formula; system; theory; remark; result
amorphous Si3N4 with 4.3 NH2 and 4.3 NH per 100 Å² of surface; "reaction RuO4 → RuO4* (in which the surface's Si-N bond parts) at a full inhibitor layer of 1,2,4-triazole (bound by triazole + NH2* → C2H2N3* + NH3; 3.4 per nm²), less one molecule per cell,, 1.16 nm² cell, gas at 10 Pa"; transition-state theory on HSE06-D3(BJ)//r²SCAN+rVV10; "not checked against measurements; from a constrained structure, not a true saddle; its edge-sharing tetrahedra may be unusually reactive; one patch of a glass that a learned potential made; the final products' energy is unknown; the slab has a lower form; with estimated vibrations"; "log₁₀ of the net reaction rate per surface site (s⁻¹) at 150 °C, side reactions ignored -27.4; log₁₀ of the net reaction rate per surface site (s⁻¹) at 250 °C, side reactions ignored -22.0; log₁₀ of the net reaction rate per surface site (s⁻¹) at 350 °C, side reactions ignored -18.3"
elementary step AlH(N(CH3)3)* → Al(N(CH3)3)* + H* over Mo(110); -; optB88-vdW//rev-vdW-DF2; the same calculation in rev-vdW-DF2 missed its lab check; E_TS − E_IS, with the adsorbed reactant as initial state 0.05 eV